Simulation summary

Q: What does r2SCAN give for rhombohedral ordered Ga0.25Al0.75P0.5Sb0.5 (space group R3m, no. 160) (under +2.4% shear between [11-20] and [1-100])?
A: The mean distance to the nearest neighbour is 2.461 Å, the shortest distance from P to its first shell of neighbours is 2.368 Å and the longest distance from P to its first shell of neighbours is 2.499 Å.

Q: What does PBEsol give for orthorhombic Ga6InP7 (space group Imm2, no. 44) (+2.4% biaxial strain in (001), no Poisson relaxation)?
A: The mean distance to the nearest neighbour is 2.403 Å, the shortest distance from Ga to its first shell of neighbours is 2.384 Å and the longest distance from Ga to its first shell of neighbours is 2.412 Å.

Task: estimate the r2SCAN result for cubic AgCu (space group Fd-3m, no. 227) (fixed PdAg cell).
Answer: mean distance to the nearest neighbour 2.825 Å and mean distance from the Cu site to its 12 nearest neighbours 2.825 Å

Q: What does r2SCAN give for MgZn3S2Se2 (space group Fmm2) (on the lattice of MgCd3S2Se2)?
A: The mean distance to the nearest neighbour is 2.539 Å and the mean distance from the Zn site to its 4 nearest neighbours is 2.553 Å.

Task: estimate the r2SCAN result for orthorhombic MoNb2Ta (space group Pmmm, no. 47) (fixed Nb2WMo cell).
Answer: mean distance to the nearest neighbour 2.785 Å and mean distance from the Ta site to its 8 nearest neighbours 2.790 Å

Q: What does r2SCAN give for orthorhombic magnesium aluminium oxide (space group Imma, no. 74) (fixed MgGa2O4 cell)?
A: The mean distance to the nearest neighbour is 1.891 Å and the mean distance from the Al site to its first shell of neighbours is 1.931 Å.

Task: estimate the r2SCAN result for KLiCdSe2 (space group P3m1) (on the lattice of KLiCdS2).
Answer: mean distance to the nearest neighbour 2.668 Å and mean distance from the Se site to its 4 nearest neighbours 2.613 Å

Task: estimate the r2SCAN result for rhombohedral ordered MgS0.5Te0.5 (space group R3m, no. 160) (under +4.5% shear between [1-100] and [0001]).
Answer: mean distance to the nearest neighbour 2.559 Å, shortest distance from Te to its first shell of neighbours 2.712 Å and longest distance from Te to its first shell of neighbours 2.789 Å

Task: estimate the r2SCAN result for trigonal ordered In0.5Ga0.5As (space group P3m1, no. 156) (fixed InGaSb2 cell).
Answer: mean distance to the nearest neighbour 2.699 Å and mean distance from the As site to its 4 nearest neighbours 2.751 Å

Q: What does r2SCAN give for L12 Ni3Pt (+1.5% biaxial strain in (001), no Poisson relaxation)?
A: The mean distance to the nearest neighbour is 2.581 Å, the shortest distance from Pt to its first shell of neighbours is 2.581 Å and the longest distance from Pt to its first shell of neighbours is 2.600 Å.

Q: What does r2SCAN give for ScAlN2 (space group R3m) (+3% biaxial strain in the (0001) plane, other dimensions held)?
A: The mean distance to the nearest neighbour is 1.979 Å, the shortest distance from N to its first shell of neighbours is 1.904 Å and the longest distance from N to its first shell of neighbours is 2.162 Å.

Q: What does r²SCAN+D3(BJ) give for monoclinic HfS6TiZr (space group Cm, no. 8) ([010] axis strained by +2.4%, remaining dimensions unchanged)?
A: The mean distance to the nearest neighbour is 2.484 Å, the shortest distance from Zr to its first shell of neighbours is 2.529 Å and the longest distance from Zr to its first shell of neighbours is 2.582 Å.

Task: estimate the HSE06 result for tetragonal GeN4Y2Zn (space group I-4, no. 82) (fixed Sc2ZnGeN4 cell).
Answer: mean distance to the nearest neighbour 1.932 Å and mean distance from the Y site to its 4 nearest neighbours 2.168 Å

Task: estimate the PBEsol result for Na2HgBi (space group Cmcm) (on the lattice of Na2AuBi).
Answer: mean distance to the nearest neighbour 3.043 Å and mean distance from the Hg site to its 4 nearest neighbours 2.966 Å

Task: estimate the r2SCAN result for monoclinic Ag2AuF6Ga (space group C2/m, no. 12) (remark: doubtful: two programs disagree under PBEsol).
Answer: mean distance to the nearest neighbour 1.989 Å

Task: estimate the r2SCAN result for trigonal barium calcium tantalate (space group P-3m1, no. 164) (under +4.5% shear between [1-100] and [11-20]).
Answer: mean distance to the nearest neighbour 2.165 Å, shortest distance from Ca to its first shell of neighbours 2.231 Å and longest distance from Ca to its first shell of neighbours 2.309 Å

Q: What does r2SCAN give for rhombohedral LaFeO3 (space group R-3c) (+2.4% biaxial strain in the (0001) plane, other dimensions held)?
A: The mean distance to the nearest neighbour is 2.126 Å, the shortest distance from Fe to its first shell of neighbours is 2.052 Å and the longest distance from Fe to its first shell of neighbours is 2.052 Å.

Task: estimate the r2SCAN result for hexagonal ordered Mo0.75W0.25N (space group P-6m2, no. 187) ([11-20] axis strained by +1.6%, remaining dimensions unchanged).
Answer: mean distance to the nearest neighbour 2.165 Å, shortest distance from W to its first shell of neighbours 2.167 Å and longest distance from W to its first shell of neighbours 2.179 Å

Task: estimate the r2SCAN result for monoclinic ordered Sn0.25Si0.25Ge0.5 (space group Pm, no. 6) ([010] axis strained by +2%, remaining dimensions unchanged).
Answer: mean distance to the nearest neighbour 2.467 Å, shortest distance from Si to its first shell of neighbours 2.400 Å and longest distance from Si to its first shell of neighbours 2.574 Å

Q: What does HSE06 give for orthorhombic ordered Sn0.25Si0.75 (space group Pmmn, no. 59) (-2.25% biaxial strain in (010), no Poisson relaxation)?
A: The mean distance to the nearest neighbour is 2.371 Å, the shortest distance from Sn to its first shell of neighbours is 2.517 Å and the longest distance from Sn to its first shell of neighbours is 2.569 Å.

Q: What does PBEsol give for rhombohedral Cl6InScTl2 (space group R3, no. 146) ([1-100] axis strained by +3%, remaining dimensions unchanged)?
A: The mean distance to the nearest neighbour is 2.678 Å, the shortest distance from Tl to its first shell of neighbours is 3.137 Å and the longest distance from Tl to its first shell of neighbours is 3.289 Å.

Q: What does r²SCAN+D3(BJ) give for hexagonal Sb2Te (space group P-3m1) (+1.6% uniaxial strain along [1-100], other dimensions held)?
A: The mean distance to the nearest neighbour is 2.986 Å, the shortest distance from Te to its first shell of neighbours is 3.007 Å and the longest distance from Te to its first shell of neighbours is 3.183 Å.

Task: estimate the r2SCAN result for cubic Co3Rh (space group Pm-3m, no. 221) (fixed Ir3Rh cell).
Answer: mean distance to the nearest neighbour 2.710 Å and mean distance from the Co site to its 12 nearest neighbours 2.710 Å

Task: estimate the HSE06 result for trigonal ordered Mg0.25Cd0.75Se0.25Te0.75 (space group P3m1, no. 156) ([11-20] axis strained by +1.5%, remaining dimensions unchanged).
Answer: mean distance to the nearest neighbour 2.769 Å, shortest distance from Cd to its first shell of neighbours 2.674 Å and longest distance from Cd to its first shell of neighbours 2.857 Å

Q: What does PBEsol give for rhombohedral InNaS2 (space group R-3m, no. 166) (fixed NaInSe2 cell)?
A: The mean distance to the nearest neighbour is 2.798 Å and the mean distance from the S site to its 6 nearest neighbours is 2.890 Å.

Task: estimate the r²SCAN+D3(BJ) result for trigonal ordered ZrPtSe3.5Te0.5 (space group P3m1, no. 156) ([1-100] axis strained by +1.5%, remaining dimensions unchanged).
Answer: mean distance to the nearest neighbour 2.625 Å, shortest distance from Zr to its first shell of neighbours 2.692 Å and longest distance from Zr to its first shell of neighbours 2.713 Å

Task: estimate the r2SCAN result for orthorhombic BrF2K3 (space group Immm, no. 71) ([100] axis strained by +4.5%, remaining dimensions unchanged).
Answer: mean distance to the nearest neighbour 2.733 Å, shortest distance from Br to its first shell of neighbours 3.454 Å and longest distance from Br to its first shell of neighbours 3.590 Å

Q: What does r2SCAN give for Bi3GaP4 (space group Pm) (on the lattice of In3GaP4)?
A: The mean distance to the nearest neighbour is 2.444 Å and the mean distance from the Bi site to its 4 nearest neighbours is 2.896 Å.

Task: estimate the HSE06 result for orthorhombic ordered In0.6Ga0.4P0.6As0.4 (space group Imm2, no. 44) (+2% biaxial strain in (001), no Poisson relaxation).
Answer: mean distance to the nearest neighbour 2.520 Å, shortest distance from In to its first shell of neighbours 2.574 Å and longest distance from In to its first shell of neighbours 2.641 Å

Task: estimate the r2SCAN result for δ-hafnium(III) nitride (under +3.6% shear between [110] and [001]).
Answer: mean distance to the nearest neighbour 2.263 Å, shortest distance from Hf to its first shell of neighbours 2.263 Å and longest distance from Hf to its first shell of neighbours 2.263 Å

Q: What does r2SCAN give for AgZn2 (space group P-3m1) (on the lattice of PtZn2)?
A: The mean distance to the nearest neighbour is 2.629 Å and the mean distance from the Ag site to its 12 nearest neighbours is 2.763 Å.

Q: What does r2SCAN give for orthorhombic dicopper tin trisulfide (space group Imm2, no. 44) (+2% biaxial strain in (001), no Poisson relaxation)?
A: The mean distance to the nearest neighbour is 2.348 Å, the shortest distance from S to its first shell of neighbours is 2.319 Å and the longest distance from S to its first shell of neighbours is 2.539 Å.